DFT results

Calculations on a magnesium substitutional on zirconium paired with a nitrogen substitutional on oxygen in monoclinic O2Zr (charge 0, spin 1/2, on the O site with 3 Zr at a mean 2.09 Å, about C1 symmetry, nucleus: Zr with 7 O at 2.06 to 2.28 Å, 3.02 Å from the atom with the most spin) with r2SCAN on HSE06 geometries (remark: the isotropic part is numerically unsure by about 3 MHz; the isotropic part lacks core polarization; in a test radical the isotropic part was over 25% off the all-electron value) yield an isotropic ⁹¹Zr HFCC of -13.9 MHz.

With DD-PBE0 on HSE06 geometries, we obtain for a carbon substitutional on oxygen paired with a lanthanum substitutional on zirconium in ordered Hf0.5Zr0.5O2 (Pc) (polar orthorhombic phase, Hf and Zr in alternate (001) planes, charge 0, spin 1/2, on the O site with 1 Hf and 2 Zr at a mean 2.11 Å, about C1 symmetry, nucleus: Zr with 7 O at 2.00 to 2.45 Å and 1 C at 2.18 Å, 2.18 Å from the atom with the most spin) (remark: the isotropic part is numerically unsure by about 3 MHz; the isotropic part lacks core polarization) an isotropic ⁹¹Zr HFCC of -8.38 MHz.

Calculations on a nitrogen substitutional on oxygen paired with a nitrogen substitutional on oxygen in zircon (O4SiZr) (charge +1, spin 1/2, about C1 symmetry, nucleus: Zr with 7 O at 2.10 to 2.29 Å and 1 N at 2.43 Å, 3.3 Å from the atom with the most spin) with hybrid DFT (HSE06) (remark: a lower, rearranged state exists; the isotropic part is numerically unsure by about 3 MHz; the isotropic part lacks core polarization) yield an isotropic ⁹¹Zr HFCC of -28.6 MHz.